Calculated properties

gaseous Cu(MeCp)2, name: bis(methylcyclopentadienyl)copper by G0W0@ωB97X-D3(BJ)//ωB97X-D3(BJ) (remark: not checked against measurements) -> binding energy of occupied level 25 counted down from the HOMO, degenerate levels counted once 13.3 eV, binding energy of occupied level 26 counted down from the HOMO, degenerate levels counted once 13.8 eV, binding energy of occupied level 27 counted down from the HOMO, degenerate levels counted once 14.2 eV, binding energy of occupied level 28 counted down from the HOMO, degenerate levels counted once 14.5 eV, binding energy of occupied level 29 counted down from the HOMO, degenerate levels counted once 14.7 eV, binding energy of occupied level 30 counted down from the HOMO, degenerate levels counted once 16.5 eV
one In atom on free-standing pristine monolayer WSe₂ in the 1H phase, under 4% biaxial tension by rev-vdW-DF2 on r2SCAN+rVV10 geometries (remark: the same calculation in r2SCAN+rVV10 missed its lab check) -> binding strength at the deepest site, measured from the isolated atom (positive if bound) 1.25 eV, penetration transition-state energy vs. free atom 2.60 eV
formation of PtH(CH₃O)(CH₃)₂(CO)₂ from Pt(CH₃)₂(CO)₂ and CH₃OH by gas-phase oxidative addition by PBE0-D3(BJ)//ωB97X-D3(BJ) (remark: the same calculation in ωB97M-V missed its lab check on activation energies) -> H(TS) − H(separated reactants) at 298 K on the singlet (S = 0) surface 269.7 kJ/mol
amorphous In-Ga-Zn oxide (In:Ga:Zn = 3:1:1), O atom (bonded to 4 In; 2.68 Å from the defect) at an O vacancy with one H 2.7 Å away (charge -1; as H on metal; the missing O was bonded to 4 In; the metals nearest to the vacant site are In at 1.9 Å, In at 2.3 Å, In at 2.6 Å, In at 2.7 Å and In at 2.8 Å) by LAK on r2SCAN geometries (remark: such values missed their lab check; a learned potential made the glass; it may ionize in a larger cell; metals trap two of the electrons, and in HSE06 such forms are almost never as stable as charge +1) -> ¹⁷O quadrupole coupling C_Q (eQV_zz/h) 2.94 MHz
plasma-free ALD of CoAl on Al/Co-terminated CoAl(110) using CoCl₂(TMEDA) followed by Al(CH₃)₃ and then H₂, doses: 10 Pa for 2 s then 100 Pa for 10 s then 100 Pa for 10 s, with 5 s purges, tmeda: tetramethylethylenediamine by a mean-field microkinetic model on r2SCAN+rVV10//rev-vdW-DF2 (worse than guessing on published processes) (remark: this model missed its lab check; the model has no sink for the precursor's carbon, so any that stays limits growth; the slab's lower magnetic state isn't used; no growth of CoAl, with solid AlN favoured; that may be false, as this functional puts deposition too far uphill) -> net growth per cycle (GPC) of Al at 100 °C 0.00 atoms/nm², net growth per cycle (GPC) of Co at 100 °C 0.00 atoms/nm², net growth per cycle (GPC) of Al at 200 °C 0.00 atoms/nm², net growth per cycle (GPC) of Co at 200 °C 0.00 atoms/nm²
gaseous PCl2(NEt2), name: dichloro(diethylamino)phosphine by binary-encounter-Bethe (BEB) theory on Hartree-Fock orbitals with an ωB97M-V threshold (remark: this method missed its lab check) -> maximum total ionisation cross section by electron impact 21.6 Å²
amorphous ternary oxide containing indium and gallium in a mole ratio of 1 to 2, O atom (bonded to 1 In and 2 Ga; 3.10 Å from the defect) (the higher in shift of 2 such) at an O vacancy (charge 0; the missing O was bonded to 2 In and 1 Ga; nearest metals Ga at 1.4 Å, In at 2.1 Å, In at 2.5 Å, Ga at 2.9 Å and Ga at 3.3 Å) by r²SCAN (remark: not checked against measurements; a learned potential made the glass; with the core hole its sign may differ) -> initial-state O 1s core-level binding energy shift relative to the O average in the defect-free film -0.02 eV, initial-state O 1s core-level shift (CLS) from the same atom's binding energy in the pristine structure 0.16 eV
InGaZnO₄ (amorphous), Zn atom (neighbours O at 1.86, 1.99, 2.13 and 2.20 Å; nearest metal Ga at 2.91 Å; 2.14 Å from the defect) at an O vacancy (charge +2; the missing O was bonded to 2 Ga and 1 Zn; nearest metals Zn at 2.1 Å, Ga at 2.4 Å, Zn at 2.9 Å, Ga at 2.9 Å and In at 3.1 Å) by r²SCAN (remark: such values missed their lab check; a learned potential made the glass) -> C_Q(⁶⁷Zn) -37.8 MHz, quadrupolar asymmetry parameter ηQ 0.72